Calculated properties

HSE06 predicts that Cu3Co (Pm-3m, cubic) (moments at tetrahedral angles) (remark: doubtful) has an energy relative to the state initialized with parallel spins of -9.423 meV per Co atom.
LDA gives Cu2Ag3Co (C2/m, monoclinic) (magnetic moments in a 120° spiral) (remark: doubtful) an energy relative to the state initialized with parallel spins of 83.80 meV per Co atom.
LDA predicts that Ru3Ir3Co (Cm) (spins 120° spiral) (remark: doubtful) has an energy relative to the state initialized with parallel spins of 46.79 meV per Co atom.
PBEsol gives CoPt4 (R-3m) (spins 120° spiral) (remark: doubtful) an energy relative to the state initialized with parallel spins of 248.0 meV per Co atom.
HSE06 gives ordered Hf0.25Zr0.75CoPtIn (P-43m, cubic) (moments at tetrahedral angles) (remark: doubtful) an energy relative to the state initialized with parallel spins of 2.377 meV per Co atom.
PBEsol predicts that Na2CoF2Cl2 (C2/m) (spins up-up-down-down) (remark: doubtful: the cells may be in different spin or electronic states, so their differences needn't come from the stated change) has an energy relative to the state initialized with parallel spins of -41.16 meV per Co atom.
r2SCAN gives CoCa3O (Pm-3m, cubic) (uud state) (remark: doubtful) an energy relative to the state initialized with parallel spins of 58.66 meV per Co atom.
BEEF-vdW predicts that CoBaSeSO8 (Cm, monoclinic) (uud state) (remark: doubtful) has an energy relative to the state initialized with parallel spins of 9.604 meV per Co atom.
r2SCAN+SOC gives CoO (F-43m) (spins up-up-down-down) (remark: doubtful: the result may owe much to the strain of another method's geometry) an energy relative to the state initialized with parallel spins of -163.3 meV per Co atom.